Formula & Symmetry & Method & Remark & Result \\
\hline
Ni$_{3}$Cd$_{4}$ & I4/mmm & r2SCAN & - & density 9.475 g cm⁻³; mean nearest-neighbour (NN) spacing 2.681 Å; unit-cell parameter a 3.006 Å; length of lattice vector c 24.27 Å; mean Ni–neighbor distance (12 nearest neighbors) 2.790 Å \\
Ag$_{2}$Pd$_{4}$Al & P1 & r2SCAN & - & density 10.32 g cm⁻³; mean nearest-neighbour (NN) spacing 2.712 Å; unit-cell parameter a 4.767 Å; cell parameter along the b axis 4.848 Å; length of lattice vector c 4.877 Å; mean Ag–neighbor distance (12 nearest neighbors) 2.799 Å \\
Ga4Al3InAs6Sb2 & Cm & r2SCAN & - & density 4.843 g cm⁻³; mean nearest-neighbour (NN) spacing 2.504 Å; unit-cell parameter a 14.32 Å; cell parameter along the b axis 8.271 Å; length of lattice vector c 8.271 Å; interaxial angle β in the conventional cell 125.2 degrees \\
Ta$_{2}$PtGe$_{2}$ & C2/m & r2SCAN & - & density 14.10 g cm⁻³; mean nearest-neighbour (NN) spacing 2.533 Å; unit-cell parameter a 10.80 Å; cell parameter along the b axis 3.578 Å; length of lattice vector c 9.840 Å; interaxial angle β in the conventional cell 119.6 degrees \\
Zr$_{2}$SeS & Imma & r2SCAN & - & density 6.268 g cm⁻³; mean nearest-neighbour (NN) spacing 2.671 Å; unit-cell parameter a 5.127 Å; cell parameter along the b axis 5.131 Å; length of lattice vector c 11.82 Å; mean S–neighbor distance (6 nearest neighbors) 2.756 Å \\
MnFeNi$_{5}$Ga & Amm2 & PBEsol & doubtful & density 8.951 g cm⁻³ \\
Ir$_{2}$SnPb & Amm2 & r2SCAN & - & density 14.53 g cm⁻³; mean nearest-neighbour (NN) spacing 2.728 Å; mean Sn–neighbor distance (6 nearest neighbors) 2.715 Å; mean Pb–neighbor distance (6 nearest neighbors) 2.769 Å \\
ScZrFeSiGe & Cm & r2SCAN & - & density 5.942 g cm⁻³; mean nearest-neighbour (NN) spacing 2.472 Å; unit-cell parameter a 9.928 Å; cell parameter along the b axis 3.940 Å; length of lattice vector c 9.555 Å; interaxial angle β in the conventional cell 118.9 degrees \\
EuS$_{2}$ & Immm & PBEsol & - & density 5.264 g cm⁻³; mean nearest-neighbour (NN) spacing 2.516 Å; unit-cell parameter a 4.008 Å; cell parameter along the b axis 5.424 Å; length of lattice vector c 12.54 Å; average nearest-neighbor distance for sulfur atoms 2.407 Å \\
Sn$_{2}$GeZnO$_{4}$ & Pm & rVV10 & - & density 5.015 g cm⁻³; mean nearest-neighbour (NN) spacing 2.016 Å; unit-cell parameter a 4.664 Å; cell parameter along the b axis 3.328 Å; mean Sn–neighbor distance (3 nearest neighbors) 2.159 Å; mean Ge–neighbor distance (3 nearest neighbors) 2.001 Å \\
CaCu$_{3}$PdZn$_{2}$ & Fmm2 & r2SCAN & - & density 7.334 g cm⁻³; mean nearest-neighbour (NN) spacing 2.538 Å; unit-cell parameter a 5.003 Å; cell parameter along the b axis 9.278 Å; length of lattice vector c 9.129 Å; mean Cu–neighbor distance (11 nearest neighbors) 2.732 Å \\
Cu$_{10}$Al$_{3}$ZnGa$_{2}$ & Amm2 & PBEsol & - & density 7.707 g cm⁻³; mean nearest-neighbour (NN) spacing 2.504 Å; unit-cell parameter a 5.887 Å; cell parameter along the b axis 5.801 Å; length of lattice vector c 11.62 Å; mean Zn–neighbor distance (12 nearest neighbors) 2.651 Å \\